DFT results

At the PET-MAD-S 1.6 (machine-learned potential) level, tetragonal Ti₆ZnSn [P4/mmm] (+1.5% (001) biaxial strain) shows an energy relative to the unstrained cell of 1.662 meV/atom and a mean in-plane stress, positive in tension of 1.117 GPa.
According to SOGGA, tetragonal Lu₂BiO₂ [I4/mmm] has a volume of 18.5 Å³/atom.
At the rMS-RPBEl level, a sheet of PbFI (+2% uniaxial strain in its plane, at right angles to a shortest lattice vector, other dimensions held) shows an ionization potential of 6.52 eV.
At the rVV10 level, triclinic C₁₀H₈N₂O₂S [P1̄] (remark: doubtful) shows a hole mass (harmonic mean over directions) of 3.426 m_e.
At the MACE-MPA-0 (machine-learned potential) level, monoclinic GaAl₆NP₆ [Cm] shows an elastic Debye temperature of 508.8 K.
At the DFT-r2SCAN level, rhombohedral KRhSe₂ [R3̄m] shows a formation energy of -0.87 eV/atom.
At the HISS+SOC level, triclinic C₁₀H₁₂P₂O₄ [P1̄] (remark: doubtful) shows a hole mass (harmonic mean over directions) of 1.998 m_e.
At the DFT-HSE06 level, Au2AgSn [P4/mmm] (remark: without LO-TO splitting) shows a highest zone-center phonon of 135 cm-1.
At the DFT-HSE06 level, orthorhombic ordered MnGaAl₀.₅In₀.₅ [Pmm2] (Pmm2 ordering, 0% unlike pairs) shows a theoretical band gap of 0.00 eV.
According to DFT-HSE06, rhombohedral ZnLa₂PbO₆ [R3̄] has a formation energy of -2.33 eV/atom.
At the vdW-DF-C09 level, TlI-type SnS shows a theoretical band gap of 0.17 eV. Measurements on SnS (Pnma) find a band gap of 1.09 eV.
At the DFT-r2SCAN level, EuCo4As3 [P4/mmm] shows a magnetic moment of 0.88 μB/atom.
At the DFT-HSE06 level, In5GaAlP7 [R3m] (+2.4% biaxial strain in the (0001) plane, other dimensions held) shows a theoretical smallest direct gap of 1.241 eV.
At the DFT-HSE06 level, ZrCo5 [F-43m] (-2.4% uniaxial strain along [111]) shows a density of states within about 0.2 eV of the Fermi level of 0.402 states/eV per atom, a spin polarisation near the Fermi level of -11.28 % and a largest spin moment on one atom of 1.884 μB.
At the DFT-r2SCAN level, Hf3PO [Cmcm] shows a formation energy of -1.69 eV/atom.
According to DFT-HSE06, orthorhombic In₄NAs₃ [Pmm2] (keeping the In₄NP₃ lattice) has a density of states within about 0.2 eV of the Fermi level of 0.016 states/eV per atom.